Simulation summary

* an O vacancy near the interface of Hf0.5Zr0.5O2/SiO2 on Si(001), 4.6 Å into the amorphous Hf0.5Zr0.5O2 from interface 2, the first interface of SiO2 with Hf0.5Zr0.5O2, at a site bonded to 2 Hf + 1 Zr: r2SCAN (remark: one site in one model; one charge is only metastable; the glass itself may hold the carrier; a nearby site is lower; a lower state of another sort isn't counted; not converged with the cell's size; the same calculation in HSE06 missed its lab check) thermodynamic charge-state transition energy (+1/0) from the top of the silicon valence band 0.97 eV
* Au on Si's site near the interface of SiO2 on Si(001), 3.6 Å into the Si from interface 1: TASK (remark: one site in one model) thermodynamic charge-state transition energy (0/-1) from the top of the silicon valence band 0.28 eV
* complex of one nitrogen vacancy and 2 fluorine atoms near the interface of Si₂N₂O on Si(001), distance from interface 1 into the Si: 0.2 Å: TASK (remark: one site in one model; one charge is only metastable; the same calculation in HSE06 missed its lab check) thermodynamic charge-state transition energy (+3/+2) from the top of the silicon valence band -0.27 eV, thermodynamic charge-state transition energy (+2/+1) from the top of the silicon valence band -0.08 eV
* interfacial O-vacancy–NH complex at the HfO₂/Si(001) heterojunction, 0.3 Å into the amorphous HfO₂ from interface 1, the upper (001) face of silicon against HfO₂: HSE06 (remark: one site in one model; the passivant doesn't stay bonded at the defect; includes a wider rearrangement of the stack; its depth differs with its charge; this method missed its lab check) thermodynamic charge-state transition energy (+2/0) from the top of the silicon valence band 0.96 eV
* interstitial Si near the interface of HfO2/SiO2 on Si(001), 2.5 Å into the amorphous HfO2 from interface 2, the first interface of SiO2 with HfO2, bonded to 1 Hf + 3 O at charge +2, bonded to 1 Hf + 3 O at charge 0: TASK (remark: one site in one model; includes a wider rearrangement of the stack; not converged with the cell's size; the same calculation in HSE06 missed its lab check) thermodynamic charge-state transition energy (+2/0) from the top of the silicon valence band 0.95 eV
* V_O + F near the Si₄O₅N₂/Si(001) interface, 0.6 Å from interface 1 on the amorphous Si₄O₅N₂ side: HSE06 (remark: one site in one model; this method missed its lab check) thermodynamic charge-state transition energy (+1/0) from the top of the silicon valence band 0.45 eV, thermodynamic charge-state transition energy (0/-1) from the top of the silicon valence band 0.60 eV
* interstitial H near the interfaces of the ZrO₂/SiO₂/Si(001) structure, first SiO₂/ZrO₂ interface (no. 2), 2.1 Å into the amorphous SiO₂, 1 O bonding in the +1 charge state, 1 Zr bonding in the -1 charge state: HSE06 (remark: one site in one model; this method missed its lab check) thermodynamic charge-state transition energy (+1/-1) from the top of the silicon valence band 0.35 eV, E_CBM(Si) − ε(+1/-1) 0.78 eV, +1/-1 trap level above the valence band edge of amorphous SiO₂ 3.98 eV, E_c − E(+1/-1), amorphous SiO₂ 3.49 eV, +1/-1 trap level above the valence band edge of amorphous ZrO₂ 3.44 eV, E_c − E(+1/-1), amorphous ZrO₂ 1.62 eV
* N dangling bond (backed by two Si) near the interface of Si₃N₄ on Si(001), distance from interface 1 into the Si: 0.6 Å: HSE06 (remark: one site in one model; one charge is only metastable; this method failed its lab check) thermodynamic charge-state transition energy (+1/0) from the top of the silicon valence band -0.25 eV
* interstitial O in the Al₂O₃/Si(001) interface region, 0.6 Å into the Si from interface 2, the lower (001) face of Si against Al2O3, bonded to 2 Si at charge 0, bonded to 2 Al at charge -2: HISS (remark: one site in one model; a metastable level in HSE06; not converged with the cell's size; its depth differs with its charge; the same calculation in HSE06 missed its lab check) thermodynamic charge-state transition energy (-1/-2) from the top of the silicon valence band 0.79 eV
* an O vacancy near the interface of Al2O3/SiO2 on Si(001), 2.6 Å into the amorphous SiO2 from interface 4, the lower (001) face of Si against SiO2, at a site bonded to 2 Si: TASK (remark: one site in one model; one charge is only metastable; the defect moves or rebonds away from this site; the same calculation in HSE06 missed its lab check) thermodynamic charge-state transition energy (+2/0) from the top of the silicon valence band -0.43 eV, thermodynamic charge-state transition energy (+1/0) from the top of the silicon valence band -0.95 eV